Computed values

## potassium disulfide (K2S2) (space group No. 189)
r²SCAN+rVV10 results
net magnetic moment: 0.00 μB per atom

## Y3LaS6 (space group No. 11)
HSE06 hybrid DFT results
net magnetic moment: 0.00 μB per atom

## PmH3 (space group Fm-3m)
r2SCAN meta-GGA results
remark: 4f moments left out
net magnetic moment: 0.00 μB per atom

## MgNa2GeS4 (space group No. 7)
r2SCAN meta-GGA results
net magnetic moment: 0.00 μB per atom

## CsAuHg (space group P63/mmc)
DFT (PBE) results
net magnetic moment: 0.00 μB per atom

## Ca(ClO4)2·4H2O (space group No. 2)
r²SCAN+D3 results
net magnetic moment: 0.00 μB per atom

## CuNbN2 (space group R-3m)
HSE06 hybrid DFT results
net magnetic moment: 0.00 μB per atom

## Al2LuLaO6 (space group No. 44)
r2SCAN meta-GGA results
net magnetic moment: 0.00 μB per atom

## FeAgRa2S4 (space group No. 11)
r²SCAN+rVV10 results
net magnetic moment: 0.00 μB per atom

## VGaCl3 (space group No. 63)
r²SCAN+U+rVV10 results
net magnetic moment: 0.00 μB per atom

## Ag2RbF7 (space group No. 15)
r2SCAN meta-GGA results
net magnetic moment: 0.00 μB per atom

## Na2CuMnO4 (space group C2/m)
r²SCAN+U results
remark: the magnetic order is undecided
net magnetic moment: 0.25 μB per atom

## Ni2TiSc2Si3 (space group No. 63)
DFT (PBE) results
net magnetic moment: 0.10 μB per atom

## Au2Th (space group No. 191)
DFT (PBE) results
net magnetic moment: 0.00 μB per atom

## BaMnVF6 (space group F-43m)
DFT (PBE) results
net magnetic moment: 0.22 μB per atom

## tungsten diselenide (WSe2) (space group No. 157)
DFT (PBE) results
net magnetic moment: 0.00 μB per atom

## Bi2SnPd6 (space group No. 107)
r2SCAN meta-GGA results
net magnetic moment: 0.00 μB per atom

## Fe6MnAs (space group No. 139)
r2SCAN meta-GGA results
net magnetic moment: 2.30 μB per atom

## Ba(OH)F·H2O (space group No. 25)
r²SCAN+rVV10 results
net magnetic moment: 0.00 μB per atom

## LaNaB8 (space group No. 65)
DFT (PBE) results
net magnetic moment: 0.00 μB per atom

## Au5MgPr3 (space group No. 193)
r2SCAN meta-GGA results
remark: 4f moments left out
net magnetic moment: 0.00 μB per atom

## LiTl2O2F3 (space group R-3m)
r²SCAN+rVV10 results
net magnetic moment: 0.00 μB per atom

## AlLiRb2F6 (space group No. 166)
r²SCAN+rVV10 results
net magnetic moment: 0.00 μB per atom

## NiTi3B2 (space group No. 38)
r2SCAN meta-GGA results
net magnetic moment: 0.00 μB per atom